Computed values

ωB97M-V//ωB97X-D3(BJ) predicts that the gas-phase reaction Hf(CH3)2Cp2 + C6H5OH → Hf(OC6H5)(CH3)Cp2 + CH4 (second reactant: a molecular model of a phenolic hydroxyl; surface modeled: an oxidised carbon mask, or a resist) (remark: not checked against measurements) has a H(TS) − H(separated reactants) at 298 K on the singlet (S = 0) surface of 21.2 kJ/mol.

r2SCAN+rVV10 predicts that an M-phase (P21/c) ZrO₂ (110) film with 7 layers of metal ions and vacuum on both sides (bare) (remark: not checked against measurements) has an average bond length in cation layer 7 from the surface with the higher vacuum level of 2.079 Å.

ωB97M-V/SMD//B3LYP-D4 gives H₃PO₄-mediated Si–N bond cleavage in the Si(NHSiH₃)₂(OH)-NHSiH₃ cluster model of SiN_x in water (3 further explicit waters, etchant at 1 mol/L, associative path) (remark: this method missed its lab check; the vibrations don't confirm a saddle) a ΔG of TS1 for Si-O bond formation at 25 °C with respect to the separate reactants of 43.0 kJ/mol.

a mean-field microkinetic model on RPBE//rev-vdW-DF2 (worse than guessing on published processes) predicts that two-step (AB) thermal ALD of Mo on single-crystal Mo(110), A = MoO₂F₂, B = SiH(CH₃)₃ (doses: 10 Pa for 2 s then 100 Pa for 10 s, with 5 s purges) (remark: this model missed its lab check; some by-products' volatility is assumed; saturation is unsure, as dense layers rebuild the surface; no growth of Mo, with solid C favoured; that may be false, as this functional puts deposition too far uphill) has a net growth per cycle of molybdenum at a deposition temperature of 200 °C of 0.00 atoms/nm², a net growth per cycle of molybdenum at a deposition temperature of 300 °C of 0.00 atoms/nm² and a net growth per cycle of molybdenum at a deposition temperature of 400 °C of 0.10 atoms/nm².

LAK gives cubic Ti₃AuH₃ (space group Pm3̄n, No. 223) (r2SCAN structure) a ballistic conductance per unit area across the (001) plane of 0.413 ×10¹⁵ S/m², a ballistic conductance per unit area across the (110) plane of 0.416 ×10¹⁵ S/m² and a ballistic conductance per unit area across the (111) plane of 0.435 ×10¹⁵ S/m².

HSE06 ΔSCF on r2SCAN+rVV10 geometries gives an N atom (bonded to 2 C and Hf; one of 3 alike) of intact adsorbed Hf(NEtMe)4 on amorphous SiO2 with 4.1 OH per nm² (coverage 0.69 per nm²) (remark: its lab check passed, but had no case like this; one small patch, and a learned potential made the glass; the surface is metastable, as it has a lower form; at best metastable, as a reacted form is lower) a N 1s binding energy (referenced to the vacuum level of the adsorbate-free surface, calibrated to one measured line) of 403.07 eV.

RPBE + transition-state theory with r2SCAN vibrations gives ZrAl (space group Cmcm) (stoichiometric crystal) (remark: the same calculation in r2SCAN missed its lab check on diffusion in compounds; a lower path may exist) an Arrhenius activation energy of the b-axis net-transport diffusion coefficient (not the tracer one) of Zr at 300 °C of 4.57 eV, a base-10 logarithm of the net-transport diffusion coefficient of zirconium along [010], as distinct from its tracer value, in cm²/s at 100 °C of -61.8, a base-10 logarithm of the net-transport diffusion coefficient of zirconium along [010], as distinct from its tracer value, in cm²/s at 300 °C of -40.3 and a base-10 logarithm of the net-transport diffusion coefficient of zirconium along [010], as distinct from its tracer value, in cm²/s at 400 °C of -34.3.

rev-vdW-DF2//r2SCAN+rVV10 predicts that the reaction Hf(NMe2)2* + F* + Ga(NMe2)3(g) → Hf(NMe2)3* + GaF(NMe2)2(g) at a top Hf atom (originally bonded to already come out onto the surface, 6.3 Å from its site, and has 6 F) on F-covered monoclinic HfO₂(1̄11), 18.3 F atoms/nm² (in a rebuilt form of the surface, 1.31 nm² cell) (remark: not checked against measurements; the surface has many rebuilt forms, and lower ones may exist; the surface is metastable, as it has a lower form) has a reaction energy of the ligand's uptake of 0.30 eV.

r2SCAN + T-matrix and Boltzmann transport gives a Ta-on-C substitution (Ta_C) in zincblende SiC (charge +1, Ta relaxed off the site, no free-carrier scattering, 1e20 defects/cm³) (remark: this method missed its lab check on dopants that give free carriers; the defect's scattering is probably a little low; may not be converged in the phonon mesh) a lattice thermal conductivity reduction at 300 K of 74 % and an additional thermal resistivity at 300 K of 5.7 m K/kW.

r2SCAN+rVV10 on rev-vdW-DF2 geometries predicts that an ordered monolayer of the thiol C11H25NS (R-SH → RS* + H*, R = 11-aminoundecyl, H* on a surface anion) on clean monoclinic HfO₂(1̄11) (2.29 molecules per nm², 1 per cell) (remark: not checked against measurements) has a monolayer formation energy per molecule from the uncoated substrate and the vapor (negative values favorable) of -2.76 eV.

r2SCAN predicts that F at the Σ11 (113)[1-10] symmetric tilt grain boundary in fcc Rh (one solute atom per 0.84 nm²) (remark: not checked against measurements) has a solute segregation energy at the fracture surface, lowest-energy site of both surfaces, relative to a substitutional site in bulk Rh (negative means attraction to the surface) of -4.25 eV.

r2SCAN+rVV10 predicts that polar Pca2₁ Hf₀.₅Zr₀.₅O₂ containing Yb on 12.5% of cation sites together with compensating O-site vacancies on 3.12% of O sites (stress-free, one quasi-random Hf14Zr14Yb4O62 cell) has an effective coordination number of oxygen of 3.4 and a mean O bond length of 2.142 Å.